Pca2_1 Hf₀.₅Zr₀.₅O₂ (011) slab in vacuum (8 cation layers), polar axis c, Hf and Zr in alternate planes, at +1.5% biaxial strain, bare | r2SCAN on r2SCAN+rVV10 geometries (remark: not checked against measurements; it may have no barrier to the lower form; only metastable) | difference in vacuum energy level, positively poled face minus negatively poled face -1.64 eV
amorphous 3:1:2 indium-gallium-zinc oxide, Zn atom (bonded to 4 O; 3.81 Å from the defect) at interstitial H (charge -1; as a hydroxyl; nearest metals Zn at 2.4 Å, Zn at 2.5 Å, Ga at 2.9 Å, Ga at 3.2 Å and In at 3.3 Å) | r2SCAN meta-GGA (remark: such values missed their lab check; a learned potential made the glass; it may ionize in a larger cell; metals trap two of the electrons, and in HSE06 such forms are almost never as stable as charge +1; includes a lasting rearrangement of the glass) | C_Q(⁶⁷Zn) 13.7 MHz | η_Q 0.68